Simulation summary

crystal; space group; functional; result
Mg2PdSi; R3m; DFT-r2SCAN; "d_NN(Pd–Si) 2.49 Å; d_NN(Mg–Pd) 2.75 Å; d_NN(Mg–Si) 2.79 Å"
SmZn5 intermetallic; P6/mmm; DFT-r2SCAN; "volume-normalised absorption cross-section of a small spherical particle in water over 400–700 nm 11 μm²/μm³; volume-normalised absorption cross-section of a small spherical particle in water over 700–1350 nm 5.7 μm²/μm³"